Computed values

Fe3Co4Al [P4/mmm] / r2SCAN / ρ × λ (worst axis): 14.6 ×10⁻¹⁶ Ω m² / transport spin polarization: 97 %
MnSb2O6 [C2/m] / r²SCAN+U / ρ × λ (worst axis): 250 ×10⁻¹⁶ Ω m²
LaNiSi [I41md] / r2SCAN / ρ × λ (worst axis): 33.2 ×10⁻¹⁶ Ω m²
Pt₄Zn₄Ga₃ [Immm, No. 71] / r2SCAN / ρ × λ (worst axis): 13.2 ×10⁻¹⁶ Ω m²
TiNb2Sn [P42/mmc] / r2SCAN / ρ × λ (worst axis): 13.0 ×10⁻¹⁶ Ω m² / transport spin polarization: -19 %
Sr₂PdGa₂ [C2/m, No. 12] / r2SCAN / ρ × λ (worst axis): 52.9 ×10⁻¹⁶ Ω m²
MgZr₅Ir₆ [Immm, No. 71] / r2SCAN / ρ × λ (worst axis): 23.9 ×10⁻¹⁶ Ω m²
LaRh6Sn4 [P-6m2] / r2SCAN / ρ × λ (worst axis): 22.4 ×10⁻¹⁶ Ω m²
Tb [R-3m] / r2SCAN / ρ × λ (worst axis): 36.1 ×10⁻¹⁶ Ω m²
WNiRh₂ [I4/mmm, No. 139] / r2SCAN / ρ × λ (worst axis): 11.2 ×10⁻¹⁶ Ω m²
CuAg₉ [Pmmm, No. 47] / r2SCAN / ρ × λ (worst axis): 9.42 ×10⁻¹⁶ Ω m²
LaFeCoSi2 [I-4m2] / r2SCAN / ρ × λ (worst axis): 23.6 ×10⁻¹⁶ Ω m²
Ti6Ni5Pt [P-1] / r2SCAN / ρ × λ (worst axis): 29.8 ×10⁻¹⁶ Ω m²
Zn₁₂Sn [I4/mmm, No. 139] / r2SCAN / ρ × λ (worst axis): 11.8 ×10⁻¹⁶ Ω m²
Sc₂TaIr₅B₂ [P4/mbm, No. 127] / r2SCAN / ρ × λ (worst axis): 154 ×10⁻¹⁶ Ω m²
Nb₃Mn₈Ga [R3m, No. 160] / r2SCAN / ρ × λ (worst axis): 40.3 ×10⁻¹⁶ Ω m²